DFT results

Crystal  Symmetry  Case  Functional  Heat of formation [eV/atom]
NiTiF6  R-3  -  r²SCAN+U+rVV10  -3.14
MnFe3Al4  P4/mmm, tetragonal  non-spin-polarized  DFT-r2SCAN  -0.01
Sc4Co4Ge7  I4/mmm  -  DFT-r2SCAN  -0.56
Ag2BeSnTe4  I-42m  -  DFT-r2SCAN  -0.20
BaBe2N2  I4/mcm, tetragonal  -  DFT-r2SCAN  -1.15
Th2GeN2  I4/mmm, tetragonal  -  DFT-r2SCAN  -1.43
t-CPPD (Ca2P2O7·2H2O)  -  -  r²SCAN+rVV10  -2.35
Li5GaF8  Cmmm, orthorhombic  -  DFT-r2SCAN  -3.08
RuVTe3  P2_1/m, monoclinic  -  r²SCAN+rVV10  -0.24
Mn2VGa  Fm-3m, cubic  -  DFT-r2SCAN  -0.31
Zn4TeSe3  P-43m, cubic  -  HSEsol  -0.77
LiMo3O(PO4)3  P2_1/m, monoclinic  -  r²SCAN+U  -2.31
Ti5VIr6  Immm, orthorhombic  -  DFT-r2SCAN  -0.92
Al2As2Te5  P-3m1, trigonal  -  vdW-DF-cx  -0.15
L21 Au2ZrIn  -  non-spin-polarized  DFT-r2SCAN  -0.52
Sc6GeS4  Cmcm, orthorhombic  -  DFT-r2SCAN  -1.75